Simulation summary

## SiO2 (amorphous, 4.1 surface OH per nm²), O atom (in a molecule with no bond to the surface; bonded to C; accepting 2 H bonds from O) of intact adsorbed acetone, coverage 0.69 per nm²
HSE06 ΔSCF on r2SCAN+rVV10 geometries results
remark: its lab check passed, but had no case like this; one small patch, and a learned potential made the glass; the surface is metastable, as it has a lower form; at best metastable, as a reacted form is lower
binding energy Eb of the oxygen 1s level with respect to the vacuum level of the surface without adsorbates (calibrated to one measured line): 538.53 eV
XPS chemical shift of O 1s from the substrate component: 0.36 eV